C₃₂H₂₂O₂ (space group P-1, #2)
functional: r2SCAN+rVV10
formation energy: -0.02 eV/atom

Mg₃Pd₄Sr₂ (space group Cmce, #64)
functional: r²SCAN
formation energy: -0.57 eV/atom

Ga₈La₂Ni (space group P4/mmm, #123)
functional: r²SCAN
formation energy: -0.45 eV/atom

ordered Cs₀.₂₅Na₀.₇₅I (space group Cmmm, #65)
functional: r2SCAN+rVV10
formation energy: -1.49 eV/atom

F₄MoO₂Tl₂ (space group Ama2, #40)
functional: r²SCAN
formation energy: -2.27 eV/atom

InNb₆Te₈ (space group P-6, #174)
functional: r²SCAN
formation energy: -0.51 eV/atom

C₇H₅Cl₂NO (space group Cc, #9)
functional: r2SCAN+rVV10
formation energy: -0.21 eV/atom

Cs2CoAuI6 (space group Fmmm)
functional: r2SCAN+U+rVV10
formation energy: -0.79 eV/atom

RbHgZnF6 (space group C2/m)
functional: r²SCAN
formation energy: -2.10 eV/atom

STe₂Y₆ (space group C2/m, #12)
functional: r2SCAN+rVV10
formation energy: -1.23 eV/atom

Sr4AgGa3 (space group Pmm2)
functional: r²SCAN
formation energy: -0.40 eV/atom

Fr₂PoS₂Sn (space group C2/m, #12)
functional: r2SCAN+rVV10
formation energy: -0.97 eV/atom

BrKN (space group C2/m, #12)
functional: r2SCAN+rVV10
formation energy: -1.28 eV/atom

Co₂Ge₄La₃ (space group C2/m, #12)
functional: r²SCAN
formation energy: -0.67 eV/atom

KNa2ThF8 (space group I-4m2)
functional: r²SCAN
formation energy: -3.31 eV/atom

Cu₁₅Sr₂Zn₂ (space group R-3m, #166)
functional: r²SCAN
formation energy: -0.04 eV/atom

CaCu3Al2 (space group Cmcm)
functional: r²SCAN
formation energy: -0.27 eV/atom

C₁₃H₁₇ClN₄O₃ (space group P-1, #2)
functional: r2SCAN+rVV10
formation energy: -0.18 eV/atom

La₂Rb₃Te₆U (space group C2/m, #12)
functional: r2SCAN+rVV10
formation energy: -1.58 eV/atom

PtRhRu (space group I4mm, #107)
functional: r²SCAN
formation energy: -0.03 eV/atom

Dy2Co3Ga9 (space group Cmcm)
functional: r²SCAN
formation energy: -0.47 eV/atom

NiSn₂ (space group P-1, #2)
functional: r²SCAN
formation energy: -0.05 eV/atom

RbAgNiF6 (space group P312)
functional: r2SCAN+U
formation energy: -1.99 eV/atom

Cs₂Np₂S₅ (space group Cmce, #64)
functional: r2SCAN+rVV10
formation energy: -1.75 eV/atom